Computed values

Task: estimate the PBEsol ΔSCF on r²SCAN geometries result for a P substitutional on Si adjacent to a C substitutional on Si (P<sub>Si</sub>–C<sub>Si</sub>) in α-quartz SiO<sub>2</sub> (P3<sub>2</sub>21) (charge +1, atom: O with 1 P at 1.47 Å, 1.5 Å from the defect) (remark: such values missed their lab check).
Answer: O 1s core-electron binding energy shift (ΔCEBE) relative to the pristine lattice -0.63 eV

Task: estimate the HSE06 ΔSCF on r²SCAN geometries result for an O atom (neighbours Zn at 1.93 Å (which has 4 O), Zn at 1.95 Å (3 O), Ga at 1.96 Å (4 O), Zn at 1.97 Å (4 O); 2.86 Å from the defect) at an O vacancy (charge +2; the missing O was bonded to 4 Zn; nearest metals Zn at 2.4 Å, Zn at 2.5 Å, Zn at 2.5 Å, Zn at 2.7 Å and Zn at 3.6 Å) in amorphous gallium zinc oxide with an atomic Ga:Zn ratio of 1:5 (remark: not checked against measurements; a learned potential made the glass; without the cell's charged background, about 0.2 eV higher per unit of positive charge).
Answer: core-electron binding energy shift ΔCEBE of O 1s from the O mean in the defect-free film 1.09 eV

Task: estimate the HSE06 ΔSCF on r²SCAN geometries result for an O atom (neighbours Ga at 1.83 Å (which has 4 O), Zn at 2.00 Å (4 O), In at 2.08 Å (5 O)) in low-density non-crystalline InGaZnO<sub>4</sub> (mass density 4.75 g/cm³) (defect-free, melt-quenched sample 1) (remark: not checked against measurements; a learned potential made the glass).
Answer: core-electron binding energy shift ΔCEBE of O 1s from the O mean in the defect-free film -0.37 eV

Task: estimate the HSE06 ΔSCF on r²SCAN geometries result for interstitial O adjacent to a Ti substitutional on Hf (O<sub>i</sub>–Ti<sub>Hf</sub>) in m-HfO<sub>2</sub> (charge -2, on the O site with 3 Hf at 2.04 to 2.14 Å, atom: O with 3 Hf at 2.06 to 2.22 Å and 5 O at 2.36 to 2.60 Å, part of the defect) (remark: such values missed their lab check).
Answer: O 1s core-level binding energy shift relative to the average over O sites in the perfect crystal -1.45 eV

Task: estimate the PBEsol ΔSCF on r²SCAN+rVV10 geometries result for an O atom (bonded to C, and to Al of the surface; one of 2 alike) of intact adsorbed Mo(CO)6 on clean NiAl(110) slab (coverage 1.08 × 10¹⁴ cm⁻²) (remark: not checked against measurements; at best metastable, as a reacted form is lower).
Answer: O 1s binding energy plus the adsorbate-free surface's work function, minus the 1s binding energy of O bonded to C in gaseous hexacarbonylmolybdenum -3.21 eV

Q: What does r²SCAN ΔSCF on HSE06 geometries give for an O atom (bonded to 1 Al at 1.81 Å and 2 Hf at 1.99 to 2.16 Å; 0.8 Å into the amorphous HfO2 from the SiO2/HfO2 interface nearest the channel's lower face) in a stack of Al-incorporated HfO<sub>2</sub>/SiO<sub>2</sub> on Si(001) (remark: atoms' shifts narrowly missed their lab check; one small model of the interface; a final state kept from drawing electrons into an empty level; includes this model's interface dipole)?
A: The ΔBE(O 1s) vs. the interior mean of the a-SiO<sub>2</sub> on the channel's top surface is -0.81 eV.

Q: What does LAK ΔSCF on r²SCAN geometries give for an O atom (neighbours In at 2.14 Å (which has 5 O), In at 2.18 Å (5 O), In at 2.22 Å (4 O), In at 2.23 Å (5 O); 2.48 Å from the defect) at an O vacancy (charge 0; the missing O was bonded to 3 In; nearest metals In at 1.5 Å, In at 1.9 Å, In at 2.9 Å, In at 3.5 Å and In at 3.7 Å) in a-InGaZnO (In:Ga:Zn = 4:1:1) (remark: not checked against measurements; a learned potential made the glass; the structure isn't a minimum in HSE06)?
A: The core-electron binding energy shift ΔCEBE of O 1s from the O mean in the defect-free film is 0.08 eV.

Task: estimate the PBEsol ΔSCF on HSE06 geometries result for an O atom (bonded to 2 Si at 1.63 to 1.67 Å with an angle of 138°; 3.7 Å from the defect's centre; 0.8 Å into the amorphous SiO2 from the interface) at a Si dangling bond (backed by three Si, a centre of the Pb family) (charge -1; 0.4 Å into the Si from the interface) in a stack of SiO<sub>2</sub>/Si(111) stack (remark: atoms' shifts narrowly missed their lab check; one small model of the interface).
Answer: change in the same atom's O 1s binding energy on introducing the defect -0.41 eV, O 1s chemical shift due to initial-state effects, relative to the same atom in the defect-free system -0.40 eV and final-state contribution to the O 1s core-level shift relative to the same atom without the defect -0.01 eV